Nb2V3Al(10-10) surface (P63/mmc), 8.4 Å film by SG4 => density of states within about 0.2 eV of the Fermi energy 1.220 states/eV per atom
Ga5Al3P5As3 (Pm), O substituting for P (site 5 of 5), 1 in 10 by r2SCAN meta-GGA => net spin magnetization integrated over the cell 1 Bohr magnetons, largest on-site spin moment 0.320 Bohr magnetons